Formula, Space group, System, Method, Remark, DOS near E_F (about ±0.2 eV) [states/eV per atom]
AuCuPdSn2, "P3m1, trigonal", "(11-20) surface, thickness t = 8.9 Å", r²SCAN, -, 0.443
NiW, "P4/mmm, tetragonal", "(110) surface, thickness t = 5.6 Å", r²SCAN, doubtful, 0.911